r²SCAN+rVV10 run on Sr2AgAu3Bi4 in P-4m2 finished: zz component of the Sr electric-field-gradient tensor in its principal axis system = 1.35 ×10²¹ V/m², electric field gradient asymmetry η at the strontium nucleus = 0.21, magnitude of the Sr quadrupole coupling constant = 9.95 MHz, frequency of the uppermost Sr NQR line = 1.65 MHz, zz component of the Ag electric-field-gradient tensor in its principal axis system = -3.19 ×10²¹ V/m², electric field gradient asymmetry η at the silver nucleus = 0.00
r²SCAN run on Mg3Co2Ga3 in Pnma finished: electronic density of states at the Fermi level N(EF) = 0.39 per eV per atom
r²SCAN shifted to the HSE06 gap run on Li3LaSe3 in R-3 finished: n⊥c (λ = 589 nm) = 2.33, c-axis refractive index at 589 nm = 2.37
r²SCAN run on Sc2CoAs2 in P63/mmc finished: product of resistivity and electron mean free path along the least favourable axis = 78.7 ×10⁻¹⁶ Ω m²
r²SCAN run on Y6C3S2 in C2/m finished: average Bader volume per Y atom = 17.0 Å3, average Bader volume per C atom = 21.9 Å3, average Bader volume per S atom = 28.2 Å3
r²SCAN run on Y6PdSi2 in P-62m finished: Y–Pd nearest-neighbor distance = 2.94 Å, Y–Si nearest-neighbor distance = 2.99 Å
r²SCAN run on Ti3NbCo in C2/m finished: average Bader volume per Ti atom = 12.5 Å3, average Bader volume per Nb atom = 22.9 Å3, average Bader volume per Co atom = 18.5 Å3
r²SCAN run on La2ZnAl in Pmm2 finished: lightness (L*) = 83, a* coordinate in CIELAB color space = 0.00, CIELAB b* = 0.00, CIELAB chroma = 0.00
r²SCAN run on Hf4GeC2Bi in P-6m2 finished: ε2^inter(0.5 eV) = 48, ε2^inter(0.75 eV) = 33, ε2^inter(1 eV) = 28, ε2^inter(1.25 eV) = 25, ε2^inter(1.5 eV) = 22, ε2^inter(2 eV) = 15
r²SCAN run on CuAg2Au in P4mm finished: ε2^inter(0.5 eV) = 33, ε2^inter(0.75 eV) = 20, ε2^inter(1 eV) = 7.7, ε2^inter(1.25 eV) = 3.6, ε2^inter(1.5 eV) = 2.0, ε2^inter(2 eV) = 2.1
r²SCAN+U run on MgCo2V2O8 in Pm finished: V/N = 11.8 Å³/atom
r²SCAN run on Sr2In5Sn in I4mm finished: plasma energy ħω_p = 4.03 eV, RMS Fermi velocity = 7.36 ×10⁵ m/s, ρλ = 23.9 ×10⁻¹⁶ Ω m², minimum plasma frequency = 3.88 eV, plasma frequency along the direction where it is highest = 4.11 eV, ρ0λ along the best axis = 23.9 ×10⁻¹⁶ Ω m²
r²SCAN run on BaZnCm2S5 in I4/mcm finished: hole effective mass in the ab plane = 0.78 m₀, m*h,∥c = 0.83 m₀
r²SCAN run on Ho2RhIn8 in P4/mmm finished: electronic density of states at the Fermi level N(EF) = 0.36 per eV per atom
r²SCAN+rVV10 run on La6BiP2Te3 in C2/m finished: La–P nearest-neighbor distance = 2.97 Å, La–Te nearest-neighbor distance = 3.18 Å, La–Bi nearest-neighbor distance = 3.19 Å
r²SCAN shifted to the HSE06 gap run on RbKZnSn in P21/m finished: n(0) = 3.07, high-frequency dielectric constant ε∞ = 9.41, n(589 nm) = 4.30, birefringence in the long-wavelength limit = 0.633, double refraction for 589 nm light = 1.550, threshold energy for direct absorption of 1 per micrometer = 0.96 eV